First-principles data

When the reaction [C4H4N]* + Hf(NMe2)4 → NMe2* + [C4H4N]Hf(NMe2)3 (Hf(NMe2)4 = tetrakis(dimethylamido)hafnium) at a full inhibitor layer of pyrrole (bound by pyrrole + OH* → C4H4N* + H2O; 3.3 per nm²), less one molecule per cell, on amorphous HfO2 with 6.7 OH/nm² (1.19 nm² cell, gas at 10 Pa) is calculated with transition-state theory on optB88-vdW//r2SCAN+rVV10 (remark: not checked against measurements; from a constrained structure, not a true saddle; one patch of a glass that a learned potential made; the products lie above the transition state; with estimated vibrations), the log k (base 10, k in s⁻¹) for the surface reaction from the adsorbed state at 250 °C is 1.7.